{"formula": "gallium phosphide", "sg": "F4̄3m, #216", "case": "sheared along [1̄1̄2] on (111), cell otherwise free to relax", "xc": "r²SCAN", "strain normal to the plane (at 35% shear strain) [%]": 4.1}
{"formula": "boron nitride", "sg": "P6₃mc, #186", "case": "B4 structure, fully relaxed (pure) shear in the (101̄0)[1̄21̄0] system", "xc": "r²SCAN", "strain normal to the plane (at 1.4% shear strain) [%]": 0.0, "strain normal to the plane (at 3.5% shear strain) [%]": 0.1, "strain normal to the plane (at 7% shear strain) [%]": 0.4, "strain normal to the plane (at 10.5% shear strain) [%]": 0.9, "strain normal to the plane (at 14% shear strain) [%]": 1.5, "strain normal to the plane (at 17.5% shear strain) [%]": 2.3}
{"formula": "Ni₂Al₃", "sg": "P3̄m1, #164", "case": "D5₁₃, shear plane (101̄1), shear direction [1̄21̄0], other five stress components held at zero", "xc": "r²SCAN", "remark": "the indices depend on the axes' setting, which may be turned 180° about c from the usual one", "strain normal to the plane (at 21% shear strain) [%]": 0.6, "strain normal to the plane (at 24.5% shear strain) [%]": 1.0, "strain normal to the plane (at 28% shear strain) [%]": 1.8, "strain normal to the plane (at 29.8% shear strain) [%]": 2.3, "strain normal to the plane (at 31.5% shear strain) [%]": 3.2}
{"formula": "boron phosphide", "sg": "F4̄3m, #216", "case": "sheared along [1̄1̄2] on (111), cell otherwise free to relax", "xc": "r²SCAN", "strain normal to the plane (at 1.4% shear strain) [%]": 0.0, "strain normal to the plane (at 3.5% shear strain) [%]": 0.0, "strain normal to the plane (at 7% shear strain) [%]": 0.2, "strain normal to the plane (at 10.5% shear strain) [%]": 0.5, "strain normal to the plane (at 14% shear strain) [%]": 0.9, "strain normal to the plane (at 17.5% shear strain) [%]": 1.5}
{"formula": "SiC", "sg": "P63mc", "case": "wurtzite structure, in shear on (10-10) along [-12-10], other stresses relaxed", "xc": "r²SCAN", "strain normal to the plane (at 1.4% shear strain) [%]": 0.0, "strain normal to the plane (at 3.5% shear strain) [%]": 0.1, "strain normal to the plane (at 7% shear strain) [%]": 0.4, "strain normal to the plane (at 10.5% shear strain) [%]": 0.8, "strain normal to the plane (at 14% shear strain) [%]": 1.4, "strain normal to the plane (at 17.5% shear strain) [%]": 2.1}